Simulation summary

Nb₅Pd₄Au [P4/mmm, No. 123], (110) face, slab thickness = 5.9 Å
functional: HISS
theoretical band gap: 0.00 eV

TaCoNi₂, thin (100)-oriented layer, approximately 7 Å thick
functional: HSE06
theoretical band gap: 0.00 eV

TiV₆Mo₅ [Cmmm, No. 65]
functional: GGA-PBEsol
theoretical band gap: 0.00 eV

CdAs₂ [P4₁2₁2, No. 92]
functional: GGA-PBEsol
theoretical band gap: 0.74 eV
measured: CdAs2 (I4122): band gap 1.0 eV (298 K)

SnGe₄Se₂Te₃ [R3m, No. 160], (112̄0) face, slab thickness = 8.3 Å
functional: HSE12
theoretical band gap: 1.11 eV

BaAuIn₂Ge [I4mm, No. 107]
functional: HSE06
theoretical band gap: 0.00 eV

Fe₃Ga₂ [R3̄m, No. 166], (101̄1) face, slab thickness = 8.3 Å
functional: r²SCAN
theoretical band gap: 0.00 eV

LaIr₄B₄ [P4₂/n, No. 86], (001) face, slab thickness = 5.9 Å
functional: GGA-PBEsol
theoretical band gap: 0.00 eV

Zr₂TaGe₆ [C222, No. 21]
functional: r²SCAN
theoretical band gap: 0.00 eV

Pt₂NiCu₅ [R3m, No. 160], (112̄0) face, slab thickness = 6.6 Å
functional: optB88-vdW
theoretical band gap: 0.00 eV

Ta₄PtNi, thin (101)-oriented layer, around 8 angstroms thick, outermost nickel swapped out for copper
functional: HSE06
theoretical band gap: 0.00 eV

BaSrPtGe [R3m, No. 160], (112̄0) face, slab thickness = 11.0 Å
functional: HSE06
theoretical band gap: 0.00 eV

TaNi2Al3 [P4/mmm], (110) surface, 6.1 Å film
functional: GGA-PBEsol
theoretical band gap: 0.00 eV

Mg₃Ir₂PtIn₃ [P6̄2m, No. 189], (101̄0) face, slab thickness = 6.6 Å
functional: r²SCAN+SOC
theoretical band gap: 0.00 eV

Zn3TeS2 [Cmc21]
functional: HSE06
theoretical band gap: 2.85 eV

BaTaRhO₆ [P312, No. 149], (112̄0) face, slab thickness = 7.9 Å
functional: HISS
theoretical band gap: 2.09 eV